First-principles data

Task: estimate the PBE0-D3(BJ)//ωB97X-D3(BJ) result for the gas-phase dissociative electron attachment e⁻ + PtCl2(PMe3) → PtCl(PMe3) + Cl⁻ (remark: not checked against measurements; includes a large, rough spin-orbit shift).
Answer: thermochemical threshold E_th(0 K) -0.05 eV

Q: What does ωB97M-V/SMD//B3LYP-D4 with no outer waters give for [FeBr2(H2O)4]⁺ in aqueous solution (high-spin octahedral, S = 5/2)?
A: The HOMO energy is -9.789 eV, the orbital energy of the possibly diffuse LUMO is -2.034 eV, the solvation energy ΔE_solv in implicit solvent is -388.0 kJ mol⁻¹ and the dipole moment about the center of mass is 19.37 D.

Task: estimate the HISS + one-dimensional multiphonon theory with HSE06 coupling result for the Si–C complex (SiHf–CO) in baddeleyite-type hafnium oxide (4-fold Hf-coordinated O site, mean distance 2.20 Å, total magnetic moment 0 μB for q = 0 and 1 μB for q = -1) (remark: it has rearranged away from the named sites; one charge is never the lowest (negative U); a lower electronic state was found; one vibration describes it poorly; from an extrapolated curve; near or past the s-wave limit, so it only shows fast capture; such values missed their lab check badly, and real capture can be far faster).
Answer: direct nonradiative multiphonon electron capture cross section at T = 300 K, initial charge state 0 1.3e-14 cm²

Task: estimate the CCSD(T)//ωB97X-D3(BJ) result for gaseous RhH(chd) (name: (1,3-cyclohexadiene)hydridorhodium) (remark: not checked against measurements).
Answer: first vertical ionization energy 7.55 eV, IE_ad (rearranged cation structure) 6.72 eV, EA_vert 0.46 eV, electron affinity E(optimized neutral) − E(optimized anion) 0.79 eV and vertical detachment energy of the anion 0.92 eV

Task: estimate the r²SCAN+rVV10 result for an α-In2Se3-type monolayer of GaInS3 (S-Ga-S-In-S from the bottom) (the polar form is the one with its fourfold metal below, uniform polarization reversal at fixed lattice, starting with the fourfold metal below and sixfold above, s is the path length over all atoms) (remark: not checked against measurements).
Answer: ΔE(s = 0.32 Å) 12.8 meV per 5-atom cell, ΔE(s = 0.65 Å) 46.0 meV per 5-atom cell, ΔE(s = 0.98 Å) 93.6 meV per 5-atom cell, ΔE(s = 1.31 Å) 152.1 meV per 5-atom cell, ΔE(s = 1.64 Å) 220.5 meV per 5-atom cell and ΔE(s = 1.95 Å) 295.5 meV per 5-atom cell

Q: What does r²SCAN on r²SCAN+rVV10 geometries give for a Zr atom (bonded to 3 N and 2 C, and to 2 O of the surface) of intact adsorbed ZrCp(NMe2)3 on hydroxylated (-111) face of monoclinic-phase ZrO2 bearing 4.5 bridging OH groups per square nanometer (adsorbate coverage of 0.75 per nm²) (remark: partly dissociated, with a bond stretched by over 18%; a bond of the surface opens)?
A: The Q_Bader of Zr (ground state) is 2.45 e, the Bader charge on Zr in the core-hole state, including the charge of the hole is 2.32 e and the gain in QTAIM electron population of the adsorbate due to the core hole (exaggerates the charge transfer) is 0.28.

Task: estimate the DFT-PBEsol result for polar orthorhombic ZrO2 (space group Pca2_1) with 6.25% of the cations replaced by Ba and 12.5% by Ta (zero pressure, single Zr26Ta4Ba2O64 SQS realization, uniform (no nucleation or domain walls) switching via Pbcm with through-plane O displacement past the cations) (remark: not checked against measurements).
Answer: polarization switching barrier 83.0 meV per formula unit, end-point energy difference of the switching path (final minus initial) at fixed dopant arrangement 2.3 meV per formula unit and spontaneous polarisation along c, taken as half the switched charge 64.1 μC cm⁻²

Q: What does DD-PBE0 on r²SCAN geometries give for one Ir interstitial in porous carbon-doped oxide (SiCOH) with a methyl-to-Si ratio of 2/3 (q = -1 e, Fermi level in mid-gap, arithmetic mean over the global-minimum sites of the cells) (remark: not checked against measurements; the glass is a bond-switching model)?
A: The solution energy relative to an isolated Ir atom is 0.18 eV.

Q: What does ωB97M-V//ωB97X-D3(BJ) give for the protolytic elimination of HCl from SiCl(CH3)3 + CH3CH2OH to form Si(CH3)3(OCH2CH3) in the gas phase?
A: The Eckart transmission coefficient for the highest-energy transition state at 100 °C is 1, the Eckart transmission coefficient for the highest-energy transition state at 200 °C is 1, the Eckart transmission coefficient for the highest-energy transition state at 300 °C is 1 and the Eckart transmission coefficient for the highest-energy transition state at 400 °C is 1.

Q: What does r²SCAN+rVV10 give for a neutral P atom on As's site in bare c(4×4)β-reconstructed AlAs(001) surface (surface cell area 1.28 nm²)?
A: The average bond length between P in the outermost atomic layer and its host neighbors is 2.41 Å, the mean length of the P atom's bonds to the host (in the second atomic layer (a fourfold site next to two anions)) is 2.41 Å, the mean length of the P atom's bonds to the host (in the second atomic layer (a threefold site next to one anion)) is 2.35 Å, the average bond length between P and its host neighbors in the fourth atomic layer is 2.35 Å, the average bond length between a P atom in the sixth atomic layer and its host neighbors is 2.39 Å and the mean length of the P atom's bonds to the host (in the eighth atomic layer) is 2.39 Å.

Q: What does r²SCAN on HSE06 geometries give for the N–Al complex (NC–AlC) in diamond (carbon) (charge -1, spin 1/2, about Cs symmetry, nucleus: C with 4 C at 1.53 to 1.54 Å, 3.73 Å from the atom with the most spin, mean of 2 alike) (remark: in a test radical the isotropic part was over 25% off the all-electron value)?
A: The ¹³C Fermi contact term a is 15.6 MHz and the dipolar ¹³C hyperfine coupling constant T (A∥ = a_iso + 2T) is 1.22 MHz.

Task: estimate the DFT-PBEsol result for intergranular diffusion of Cl along the Σ9 (221)[1-10] symmetric tilt boundary in fcc Ir (remark: the same calculation in r2SCAN missed its lab check).
Answer: segregation energy from the Ir lattice interior, most stable bulk site as reference (negative = stable segregation) -1.80 eV

Q: What does HSE06 ΔSCF give for an added As atom (bonded to 3 O at 1.75 to 1.83 Å; 4.7 Å into the amorphous SiO2 from the interface at the Si face (0001) of 4H-SiC) at a Si dangling bond (backed by three O) with As in place of the Si (charge 0; 4.7 Å into the amorphous SiO2 from the interface at the Si face (0001) of 4H-SiC) in a stack of SiO2/4H-SiC (polar faces) (remark: atoms' shifts narrowly missed their lab check; one small model of the interface)?
A: The difference of the As 3d binding energy from that of gaseous AsH3 (the solid's counted from the valence band maximum of 4H-SiC, and the gas's from the vacuum level) is -5.88 eV.

Task: estimate the TASK on r²SCAN geometries result for c-SrTiO3:Ta (Pm-3m) with Ta_Ti on 12.5% of Ti sites, 2.1×10²¹ cm⁻³ (periodic charge-neutral doping, pristine r2SCAN lattice constants, SOC not included) (remark: not checked against measurements; forms that distort the whole host were lower).
Answer: first moment of the majority-spin Ta d-derived conduction-band level, measured from the VBM 5.88 eV, E_min(Ta d, majority spin, CB) − E_VBM 5.55 eV, top of the Ta d level for majority spin inside the conduction band, VBM-referenced 6.28 eV, occupancy of the Ta d level in the conduction band, majority spin 0.0 % and localization on Ta of the majority-spin Ta d level in the CB 59 %

Q: What does PBEsol (partly with r²SCAN force constants) + T-matrix and Boltzmann transport give for Fe at the In position (FeIn) in indium gallium zinc oxide in R3m (ordered cell, 1 × 10²⁰ defects per cm³, each with charge +1 and 4 unpaired electrons, no phonon scattering by free carriers) (remark: the same calculation in r2SCAN missed its lab check on dopants that give free carriers; the defect's scattering is probably a little low; leaves out scattering by the defect's spin or reorientation; the change in the bonds probably reaches beyond the atoms calculated; the real, disordered material conducts heat much less well)?
A: The mean defect-induced phonon scattering rate at 0.5 THz is 0.10 ns⁻¹, the mean defect-induced phonon scattering rate at 1 THz is 1.8 ns⁻¹, the mean defect-induced phonon scattering rate at 1.5 THz is 12 ns⁻¹, the mean defect-induced phonon scattering rate at 2 THz is 65 ns⁻¹, the mean defect-induced phonon scattering rate at 3 THz is 57 ns⁻¹ and the mean defect-induced phonon scattering rate at 4 THz is 69 ns⁻¹.

Q: What does r²SCAN+rVV10 give for the reaction Br(g) → Br(surface) on initially bare GaAs(110), after adsorbing 1.5 Br per nm² (1.35 nm² cell) (remark: this method missed its lab check on metals)?
A: The average reaction energy from zero to this coverage is -2.64 eV.

Task: estimate the rev-vdW-DF2 result for the band of the symmetric Si-Cl stretch of Cl bonded to Si (one mode per cell) at the reacting site after the step O-SiMe3* + SiCl4 → O-SiCl3* + SiMe3Cl (earlier: SiMe3(NMe2) binds at O-H and loses NMe2 as HNMe2) on α-cristobalite SiO2(101) with a single-silanol density of 4.9 nm⁻² (1.6 nm² supercell) (remark: such values missed their lab check in r2SCAN+rVV10; the product may have lower forms; less sure, as it couples to atoms that were held).
Answer: harmonic wavenumber 436 cm⁻¹

Task: estimate the RPBE//rev-vdW-DF2 result for the reaction C2H5* → C2H4* + H* on Si/Ti-terminated C54-TiSi2(131) (axes a < b < c).
Answer: activation energy from the adsorbed reactant 0.68 eV

Q: What does r²SCAN+rVV10 give for a Cl atom (bonded to 2 Ga of the surface) of reacted Si2Cl6 (split into Cl4Si2 (on Ga and N) and 2 × Cl (on Ga)) on bare GaN(10-10) (coverage 1.01 per nm²) (remark: other products may be lower)?
A: The shortest Cl–Ga_surf bond distance is 2.43 Å, the Cl-Ga bond length to surface (max) is 2.53 Å and the z coordinate relative to the highest non-hydrogen atom of the slab without adsorbate is 1.8 Å.

Q: What does r²SCAN+rVV10 give for a gain peak (mostly the C-H stretch of CH3 bonded to Al and Ru) in the infrared difference spectrum (after less before, reacting groups only, field normal to the surface, 20 cm-1 line width) of the step AlMe3 → AlMe2* + Me* on clean Ru(0001) surface (1.0 nm² supercell) (remark: not checked against measurements; the product may have lower forms)?
A: The IR intensity gained per cell (single-line equivalent at equal height) is 8.9 km/mol.

Task: estimate the r²SCAN + T-matrix result for Al on Zn's site in ZnTe in F-43m (charge +1) (remark: not checked against measurements; the defect's scattering is probably a little low; a charged defect's resonance can depend on the cell's size).
Answer: lowest resonant phonon-scattering frequency, sharp or broad, from the scattering phase shifts 2.4 THz

Q: What does PBEsol on HSE06 geometries give for Mn at the La position (MnLa) in A-type lanthanum oxide (charge +1, spin 3/2, about Cs symmetry, nucleus: Mn with 4 O at 1.76 to 1.83 Å, part of the defect and with the most spin) (remark: transition-metal guests' couplings missed their lab check; this charge is never the stable one; the orbital term is left out, and may be large)?
A: The isotropic ⁵⁵Mn HFC a_iso is -102 MHz and the uniaxial hyperfine parameter b of manganese-55 (defined by A∥ = a + 2b) is -10.7 MHz.

Q: What does transition-state theory with Eckart tunneling on r²SCAN-D4//ωB97X-D3(BJ) give for the gas-phase oxidative addition Rh(acac)(cod) + N2H4 → Rh(acac)(NH2)2(cod) (acac: acetylacetonate, cod: 1,5-cyclooctadiene) (remark: the same calculation in ωB97M-V missed its lab check on rates; spin-contaminated; may be far slower at low pressure)?
A: The decadic logarithm of the reaction rate constant in cm³ per molecule per second at 100 °C in the high-pressure limit is -36.8, the decadic logarithm of the reaction rate constant in cm³ per molecule per second at 200 °C in the high-pressure limit is -32.1, the decadic logarithm of the reaction rate constant in cm³ per molecule per second at 300 °C in the high-pressure limit is -29.0 and the decadic logarithm of the reaction rate constant in cm³ per molecule per second at 400 °C in the high-pressure limit is -26.8.

Q: What does r²SCAN+rVV10 give for a polar Pca2_1 Hf0.5Zr0.5O2(001) slab between two RuAl(110) electrodes held at the same potential (8 cation planes thick, ordered alloy, CsCl-type RuAl strained to fit the film, abrupt single-domain model, polarization counted from cubic fluorite, with 1/2 O removed for each outermost cation at its top interface, polarized away from the top interface) (remark: not checked against measurements)?
A: The zero-field out-of-plane polarisation of the structure at the film centre, referenced to the cubic fluorite phase is 57.8 μC cm⁻², the mid-film electric displacement is 58.7 μC cm⁻², the out-of-plane strain at the film centre with respect to bulk constrained to the same in-plane lattice is -0.2 % and the average out-of-plane polar cation–anion displacement in the bulk is 0.29 Å.

Q: What does HSE06 on r²SCAN geometries give for a Zn atom (bonded to 6 O; 2.72 Å from the defect) at interstitial H (charge +1; as a hydroxyl; nearest metals Zn at 2.5 Å, In at 2.6 Å, Zn at 2.7 Å, Ga at 2.9 Å and Zn at 2.9 Å) in amorphous mixed oxide of indium, gallium and zinc in the atomic proportions 2:1:1 (remark: such values missed their lab check; a learned potential made the glass; includes a lasting rearrangement of the glass)?
A: The QCC C_Q for Zn-67 is -10.5 MHz.

Q: What does DFT-r2SCAN give for a Ga atom (bonded to 5 O; 3.23 Å from the defect) at an O vacancy (charge +2; the missing O was bonded to 1 In, 1 Ga and 1 Zn; nearest metals Ga at 2.4 Å, Zn at 2.6 Å, In at 2.6 Å, Ga at 2.8 Å and Ga at 2.9 Å) in amorphous mixed oxide of indium, gallium and zinc in the atomic proportions 1:4:1 (remark: not checked against measurements; a learned potential made the glass; without the cell's charged background, about 0.2 eV higher per unit of positive charge; with the core hole its sign may differ)?
A: The initial-state gallium 1s core-electron binding energy minus its mean value in the film without defects is 0.25 eV and the initial-state Ga 1s core-level binding energy shift relative to the same atom in the defect-free structure is 0.23 eV.

Task: estimate the r²SCAN+rVV10 result for acetic acid adsorbed on Pt(111), with a quarter layer of O in fcc hollows (2×2) (molecularly adsorbed at 0.94 per nm²) (remark: at best metastable, as a reacted form is lower in r2SCAN+rVV10).
Answer: E_def,surf 0.08 eV, E_def(adsorbate) 0.18 eV, interaction term of the adsorption energy, with adsorbate and surface in their deformed geometries -1.16 eV and nonlocal dispersion contribution to the adsorption energy -0.32 eV

Q: What does r²SCAN+rVV10//rev-vdW-DF2 give for HCHO(a) → CH2(a) + O(a) on the Al-terminated (10-11) face of Ni2Al3 (remark: the same calculation in rev-vdW-DF2 missed its lab check)?
A: The activation energy from the adsorbed reactant is 0.89 eV and the saddle-point energy with respect to the gaseous reactant is -1.89 eV.

Q: What does r²SCAN-D4//ωB97X-D3(BJ) give for the gas-phase ion-pair formation e⁻ + Fe(CO)4(NMe3) → Fe(CO)3(NMe3)⁻ + CO⁺ + e⁻ (remark: not checked against measurements; the double hybrid and the other functionals disagree)?
A: The thermochemical threshold E_th(0 K) is 14.19 eV.

Q: What does ωB97X-D3(BJ) give for the transition state of the gas-phase reaction CoCp(CO) + Si(OOH)(OSiH3)3 → CoH(OOSi(OSiH3)3)Cp(CO) (triplet path; second reactant: a molecular model of a hydroperoxide; surface modeled: silica)?
A: The r_H–O (breaking bond) is 1.65 Å, the breaking-bond H-O MBO is 0.12, the length of the forming Co–H bond is 1.46 Å, the Co–H Mayer bond order (forming bond) is 0.68, the length of the forming Co–O bond is 2.07 Å and the Co–O Mayer bond order (forming bond) is 0.48.

Q: What does DD-r²SCAN give for Ga on Mg's site next to N on O's site in MgO in Fm-3m (in its lowest form at each charge) (remark: the pair may not be bound; not checked against measurements)?
A: The trace of the relaxation volume tensor for q = +2, E_F at the VBM is 5.5 Å^3 and the relaxation volume at charge +2, Fermi level at the bottom of the conduction band is 26.2 Å^3.

Q: What does r²SCAN+rVV10 give for a gain peak (mostly the N-C stretch of CH3 bonded to N) in the infrared difference spectrum (after less before, reacting groups only, field normal to the surface, 20 cm-1 line width) of the step NMe2* → NMe* + CH3* (earlier: NMe2 is adsorbed alone) on bare Mo(110) (1.1 nm² cell) (remark: not checked against measurements; the product may have lower forms)?
A: The IR intensity gained per cell (single-line equivalent at equal height) is 14 km/mol.